Computed values

ωB97X-D3(BJ) predicts that the gas-phase reaction Al(CH3CH(CH3)O)(CH3)2 + SiF(OH)(OSiH3)2 → Al(OSiF(OSiH3)2)(CH3)2 + CH3CH(CH3)OH (second reactant: a molecular model of a silanol beside a fluoride; surface modeled: silica) has a length of the new hydrogen–oxygen bond in the second reaction product of 0.96 Å and a MBO(H–O) for the new bond in the second product of 0.98.
ωB97X-D3(BJ) predicts that the reactant complex of the gas-phase reaction Ru(chd)(CO)2 + Si(OH)(OSiH3)3 → RuH(OSi(OSiH3)3)(chd)(CO)2 (singlet; second reactant: a molecular model of a lone silanol; surface modeled: silica; chd: 1,3-cyclohexadiene) has a length of the H–O bond that is cleaved in the reaction of 0.96 Å, a Mayer bond order of the H–O bond broken in the reaction of 0.92, a ruthenium–hydrogen distance for the bond that the reaction forms of 4.26 Å, a Ru-H Mayer bond order (bond formed by the reaction) of 0.00, a ruthenium–oxygen distance for the bond that the reaction forms of 4.14 Å and a Ru-O Mayer bond order (bond formed by the reaction) of 0.00.
ωB97X-D3(BJ) gives the entrance-channel complex of the gas-phase WOF₄ + CH₃OH → W(CH₃O)(OH)F₄ addition (singlet) a length of the H–O bond that is cleaved in the reaction of 0.97 Å, a Mayer bond order of the H–O bond broken in the reaction of 0.93, a tungsten–oxygen distance for the bond that the reaction forms of 2.18 Å, a W-O Mayer bond order (bond formed by the reaction) of 0.44, a hydrogen–oxygen distance for the bond that the reaction forms of 3.43 Å and a H-O Mayer bond order (bond formed by the reaction) of 0.00.
ωB97X-D3(BJ) gives the transition state of the gas-phase reaction Hf(CH3O)3Cp + Si(NH2)4 → Hf(NHSi(NH2)3)(CH3O)2Cp + CH3OH (singlet path; second reactant: a molecular model of an amino group; surface modeled: silicon nitride) (remark: another of the model's groups binds in the highest saddle, which may lie too low) a H-O distance (forming bond) of 1.16 Å and a Mayer bond order of the developing hydrogen–oxygen bond of 0.53.
ωB97X-D3(BJ) predicts that the transition structure for the gas-phase addition of CH₃CH₂OH to the OSiH₂OSiH₂OSiH₂OSiH₂ ring to form CH₃CH₂OSiH₂OSiH₂OSiH₂OSiH₂OH (singlet path; second reactant: a molecular model of a siloxane ring of four Si; surface modeled: silica) has a length of the breaking H–O bond of 1.11 Å, a H–O Mayer BO (bond being broken) of 0.60, a length of the breaking Si–O bond of 2.03 Å, a Si–O Mayer BO (bond being broken) of 0.53, a H-O distance (forming bond) of 1.32 Å and a Mayer bond order of the developing hydrogen–oxygen bond of 0.32.
ωB97X-D3(BJ) gives the reactant complex of the gas-phase protolysis Al(CH3CH(CH3)O)(CH3)2 + HCl → Al(CH3)2Cl + CH3CH(CH3)OH (singlet) a hydrogen–oxygen distance for the bond that the reaction forms of 1.68 Å and a H-O Mayer bond order (bond formed by the reaction) of 0.08.
ωB97X-D3(BJ) gives the gas-phase reaction MoOF4 + Si(OH)(OSiH3)3 → Mo(OSi(OSiH3)3)(OH)F4 (second reactant: a molecular model of a lone silanol; surface modeled: silica) a H–O distance in the product (broken bond) of 3.41 Å, a Mayer bond order between the formerly bonded H and O atoms in the product of 0.00, a r(Mo–O) for the bond formed in the product of 1.79 Å, a Mayer bond order between the newly bonded Mo and O atoms in the product of 1.15, a r(H–O) for the bond formed in the product of 0.97 Å and a Mayer bond order between the newly bonded H and O atoms in the product of 0.93.
ωB97X-D3(BJ) predicts that the gas-phase reaction Hf(MeCp)2(CH3)2 + SiH3OH → Hf(OSiH3)(MeCp)(CH3)2 + MeCpH (second reactant: a molecular model of a lone silanol, in its smallest model; surface modeled: silica; MeCpH: 1-methylcyclopentadiene) has a H–O bond length (reacting bond, second reactant) of 0.96 Å and a BO_Mayer(H–O) of the reacting bond in reactant 2 of 0.94.